MoHO2I* + H* -> MoO2I* + H2* on Mo (110) by harmonic transition-state theory on optB88-vdW//rev-vdW-DF2 (remark: the same calculation in rev-vdW-DF2 missed its lab check on barriers; only an estimate, as no saddle converged) => 200 °C forward rate constant per site at unit coverages, log10(k/s⁻¹) 1.2, 300 °C forward rate constant per site at unit coverages, log10(k/s⁻¹) 3.6, 400 °C forward rate constant per site at unit coverages, log10(k/s⁻¹) 5.3